Within r2SCAN+U, Li2Mn3(BO3)3 [P1] is found to have a B0 of 79 GPa.
RbBa2Ta3O10 [P4/mmm] was studied in r2SCANh, where its electronic contribution to the dielectric constant equals 3.81, its lowest zone-center optical phonon frequency equals 35 cm^-1 and its highest Γ-point phonon frequency including LO–TO splitting equals 967 cm^-1.
MgCo2Mn2O8 [Imm2] was studied in r2SCAN+U, where its MFP above which phonons contribute half of κL at room temperature from the Boltzmann transport equation with r²SCAN+U equals 159.6 nm and its Γ_4ph/Γ_total of heat-carrying phonons at room temperature (r2SCAN+U, BTE) equals 1.8 %.
Within r2SCAN's bands fitted to HSE06's (with spin-orbit coupling), CuZn2InSe4 [I-42m] is found to have an Eg of the adopted band structure in HSE06 with spin-orbit interaction of 1.52 eV.
the BaCu2SiS4 (001) surface [I222] was studied in r2SCAN, where its surface energy equals 0.33 J m⁻².
Within r2SCAN, Ca3IrO6 [R-3] is found to have a theoretical density of 4.92 g cm⁻³, a formation energy with respect to competing phases of -48 meV/atom and an E_coh per atom of 5.40 eV per atom.
Within DD-RSH-CAM with spin-orbit coupling, RbInO2 [R-3m] is found to have a calculated lowest direct band-to-band transition energy minus band gap in DD-RSH-CAM of 0.20 eV.
Within Meep, on PBEsol, YAuSi [P63mc] (gap: HSE06) is found to have a mask-induced best-focus difference between two pitches of 10.2 nm and a dense-line contrast of the mask of 93.1 %.
GeO2 [I-43m] was studied in r2SCAN, where its formation energy from the elements equals -1.72 eV per atom. As measured, GeO2 (phase not stated) has a formation enthalpy of -580 kJ/mol (298 K).
CsAs5S8 [Cm] was studied in HSE06 with spin-orbit coupling where it matters, at 300 K, where its HSE06 hole DOS mass equals 1.94 m0.
YVO4 [I41/amd] was studied in PBE0, where its calculated lowest direct bandgap equals 5.36 eV, its theoretical density equals 4.26 g cm⁻³ and its formation energy with respect to competing phases equals -204 meV/atom. Experimentally, it has a band gap of 3.7 eV (phosphor host, Eu activated) and a density of 4.22 g/cm³ (298 K).
Within HSE06, Sr3CaHf4O12 [Pm] is found to have a net magnetization of 0.00 μ_B/atom.
Within r2SCAN, the RbNbS5 (001) surface [P21/c] is found to have a surface energy of 0.13 J m⁻².
ThIr2Ge2 [P4/nmm] was studied in phonons alone in r2SCAN, at 300 K, where its r2SCAN electron mean free path at room temperature equals 2.9 nm.
BaInSn [P3m1] was studied in r2SCAN, where its calculated VBM–CBM gap equals 0.00 eV.
Within DD-RSH-CAM, Na4SiO4 [P-1] is found to have a calculated lowest direct band-to-band transition energy minus band gap in DD-RSH-CAM of 0.09 eV.
CsCuO2 [Cmcm] was studied in r2SCAN+U, where its calculated VBM–CBM gap equals 1.55 eV.
Within r2SCAN, the K3GaO3 (110) surface [C2/m] is found to have a surface energy of 0.48 J m⁻².
Within r2SCAN, La2PtZn [P21/m] is found to have a net magnetization of 0.00 μ_B/atom.
the La2In (11-20) surface [P63/mmc] was studied in PBEsol, where its WF equals 3.24 eV.
ZnBeO2 [I-42d] was studied in a fit to the RPA's screening (on r2SCAN's bands), where its range-separation parameter μ equals 1.49 Å⁻¹.
Within phonons alone in r2SCAN, at 300 K, Sc2BiO [P4/nmm] is found to have an electron MFP at room temperature of 4.9 nm.
Sr3CdO4 [Pm-3m] was studied in r2SCAN, where its mean atomic volume equals 16.1 Å³ per atom.
Within AMSET without the carriers' screening of phonons (r2SCAN's bands fitted to HSE06's, with spin-orbit coupling), CdZn4Se4S [I-4] (temperature: 600, bands: hse06, carriers: electrons, doping: 19) is found to have an n-type Seebeck coefficient S (10¹⁹ cm⁻³, 600 K, AMSET) of -159 μV/K, an n-type PF_max at 600 K calculated with AMSET of 4.0 μW/(cm K²), a maximum n-type power factor along the best axis at 600 K (AMSET) of 4.1 μW/(cm K²), a best-to-worst-axis S²σ ratio at 600 K from AMSET, at the electron concentration that maximizes the best-axis S²σ of 1.0 and a zT_max (n-type, 600 K, assumed κ_lat) of 0.20.